Within r²SCAN, Ni3Pt2 (01-1) in P-1 (remark: on (01−1), C next to Ni, H to Ni and Pt) is found to have an energy barrier for CH4 dissociation from the molecularly adsorbed state (r²SCAN) of 0.90 eV, an activation barrier Ea for dissociative adsorption of CH4(g) calculated with the r2SCAN functional of 0.818 eV, a r2SCAN final-state (FS) energy of CH4 split into neighbouring adsorbates of 0.09 eV and an energy of the CH4 dissociation transition state with the r2SCAN functional of 0.82 eV.
La3RuGe3 (20-1) in C2/m was studied in r²SCAN (remark: on (20−1), C next to La, H to La and Ru), where its energy barrier for CH4 dissociation from the molecularly adsorbed state (r²SCAN) equals 0.83 eV, its activation barrier Ea for dissociative adsorption of CH4(g) calculated with the r2SCAN functional equals 0.672 eV, its r2SCAN final-state (FS) energy of CH4 split into neighbouring adsorbates equals -0.07 eV and its energy of the CH4 dissociation transition state with the r2SCAN functional equals 0.67 eV.
Within r²SCAN, Ag2CrO2 (01-11) in P-3m1 (remark: on (01−11), C next to Cr, H to Cr and O) is found to have an energy barrier for CH4 dissociation from the molecularly adsorbed state (r²SCAN) of 1.17 eV, an activation barrier Ea for dissociative adsorption of CH4(g) calculated with the r2SCAN functional of 1.031 eV and an energy of the CH4 dissociation transition state with the r2SCAN functional of 1.03 eV.
The (010) surface of Cu2CdSnTe3S in Cm was studied in r²SCAN (remark: on (010), next to Cu), where its energy barrier for CH4 dissociation from the molecularly adsorbed state (r²SCAN) equals 1.84 eV, its activation barrier Ea for dissociative adsorption of CH4(g) calculated with the r2SCAN functional equals 1.705 eV and its energy of the CH4 dissociation transition state with the r2SCAN functional equals 1.70 eV.
Sr3Zn3Al2 (010) in Cmcm was studied in r²SCAN (remark: on (010), C next to Sr, H to Al and Sr), where its energy barrier for CH4 dissociation from the molecularly adsorbed state (r²SCAN) equals 1.35 eV, its activation barrier Ea for dissociative adsorption of CH4(g) calculated with the r2SCAN functional equals 1.203 eV, its r2SCAN final-state (FS) energy of CH4 split into neighbouring adsorbates equals 0.67 eV and its energy of the CH4 dissociation transition state with the r2SCAN functional equals 1.20 eV.
CaCu4Sn2 (100) in I4/mcm was studied in r²SCAN (remark: on (100), C next to Ca, H to Ca and Cu), where its energy barrier for CH4 dissociation from the molecularly adsorbed state (r²SCAN) equals 1.79 eV, its activation barrier Ea for dissociative adsorption of CH4(g) calculated with the r2SCAN functional equals 1.553 eV and its energy of the CH4 dissociation transition state with the r2SCAN functional equals 1.55 eV.
Within r²SCAN, La2Sc2O5 (010) in Imma (remark: on the ScO side of (010), next to Sc) is found to have an energy barrier for CH4 dissociation from the molecularly adsorbed state (r²SCAN) of 0.75 eV, an activation barrier Ea for dissociative adsorption of CH4(g) calculated with the r2SCAN functional of 0.531 eV, a r2SCAN final-state (FS) energy of CH4 split into neighbouring adsorbates of -1.26 eV and an energy of the CH4 dissociation transition state with the r2SCAN functional of 0.53 eV.
wurtzite magnesium telluride (10-10) in P63mc was studied in r²SCAN (remark: on (10−10), C next to Mg, H to Te), where its energy barrier for CH4 dissociation from the molecularly adsorbed state (r²SCAN) equals 2.17 eV, its activation barrier Ea for dissociative adsorption of CH4(g) calculated with the r2SCAN functional equals 2.043 eV, its r2SCAN final-state (FS) energy of CH4 split into neighbouring adsorbates equals 2.01 eV and its energy of the CH4 dissociation transition state with the r2SCAN functional equals 2.04 eV.
LiLaAs (10-10) in P-6m2 was studied in r²SCAN (remark: on the La side of (10−10), next to La), where its energy barrier for CH4 dissociation from the molecularly adsorbed state (r²SCAN) equals 1.08 eV, its activation barrier Ea for dissociative adsorption of CH4(g) calculated with the r2SCAN functional equals 0.959 eV, its r2SCAN final-state (FS) energy of CH4 split into neighbouring adsorbates equals -0.85 eV and its energy of the CH4 dissociation transition state with the r2SCAN functional equals 0.96 eV.
Mn3Pd7 (510) in C2/m was studied in r²SCAN (remark: on (510), C next to Mn, H to Mn and Pd), where its energy barrier for CH4 dissociation from the molecularly adsorbed state (r²SCAN) equals 1.25 eV, its activation barrier Ea for dissociative adsorption of CH4(g) calculated with the r2SCAN functional equals 1.142 eV and its energy of the CH4 dissociation transition state with the r2SCAN functional equals 1.14 eV.
Within r²SCAN, SrZn (101) in Pnma (remark: on (101), C next to Sr, H to Sr and Zn) is found to have an energy barrier for CH4 dissociation from the molecularly adsorbed state (r²SCAN) of 1.22 eV, an activation barrier Ea for dissociative adsorption of CH4(g) calculated with the r2SCAN functional of 1.103 eV, a r2SCAN final-state (FS) energy of CH4 split into neighbouring adsorbates of -0.29 eV and an energy of the CH4 dissociation transition state with the r2SCAN functional of 1.10 eV.
Within r²SCAN, the (110) face of AgGaTe2 (silver gallium telluride) in I-42d (remark: on (110), C next to Ga, H to Ga and Te) is found to have an energy barrier for CH4 dissociation from the molecularly adsorbed state (r²SCAN) of 1.95 eV, an activation barrier Ea for dissociative adsorption of CH4(g) calculated with the r2SCAN functional of 1.873 eV and an energy of the CH4 dissociation transition state with the r2SCAN functional of 1.87 eV.